At the PBEsol level, a neutral vacancy on the fluorine sublattice in RbNaHgF6 (space group P312, No. 149) (27-atom cell) (remark: doubtful: the average over energy may be far from the value at the Fermi level itself, and can even change the other way) shows a density of states within about 0.4 eV of the Fermi level of 0.569 states/eV per atom.

According to r2SCAN, Co4InO8 (space group F-43m) has a density of states within about 0.4 eV of the Fermi level of 0.741 states/eV per atom, a spin polarisation near the Fermi level of -44.16 % and a largest spin moment on one atom of 0.181 μB.

At the HSE06+D3(BJ) level, TaNbMoWSe8 (space group Pm, No. 6) (remark: doubtful: it includes the strain energy of another functional's geometry) shows an energy of mixing from Nb2MoWSe8 and Ta2MoWSe8 in the Pm structure of -2.572 meV/atom.

At the LDA level, a nanosheet of CoSeBr (space group C2/m, No. 12) (3 layers) shows an electron affinity of 4.8 eV.

At the MS1 level, a neutral vacancy on the nickel sublattice in Rh2NiGa3 (space group P4/mmm, No. 123) (24-atom cell, from the pure elements) (remark: doubtful: it includes the strain energy of another functional's geometry) shows a formation energy of 0.5 eV.

At the mBEEF level, neutral tantalum on the tungsten site (next to 8 Ta) in Ta7W5 (space group Cmmm, No. 65) (24-atom cell) shows a density of states within about 0.4 eV of the Fermi level of 0.865 states/eV per atom.

According to r2SCAN+rVV10, a sheet of HfSnPtS6 (space group P312) (4 layers) (remark: doubtful: the cell may not be fully relaxed) has a height between the outermost atoms of 20.68 Å and a mean spacing of the layers of 5.948 Å.

At the PBEsol level, Pt5Ag (space group P4/mmm, No. 123) shows a density of states within about 0.2 eV of the Fermi level of 1.422 states/eV per atom.